DFT results

compound	case	functional	remark	mean effective co-ordination number of silicon	average bond length d_avg at the Si site [Å]	mean Si Bader charge [e]	bond-vector change averaged over bonds far from the dopants [Å]
unsupported (111) nanosheet comprising 6 cationic layers of orthorhombic Pca21-ZrO₂	Si-doped in the outermost cation plane of the positive polar face, 1 Zr replaced per 1×2 cell of 92 Å², 2 OH⁻ per cell added to that face and 2 H⁺ to the negative face, polar axis c	r2SCAN+rVV10	not checked against measurements; includes a lasting rearrangement of the host	4.0	1.640	3.19	0.01
m-Hf₀.₅Zr₀.₅O₂ (001) slab in vacuum (P21/c, 6 cation layers)	Hf and Zr in alternate planes, 2×1 cell, bare, doped with 1 Si for Hf per 53 Å² cell, dopants in the outermost cation layer at the face with the lower vacuum level before doping	r2SCAN+rVV10	not checked against measurements; includes a lasting rearrangement of the host	3.9	1.646	3.19	0.02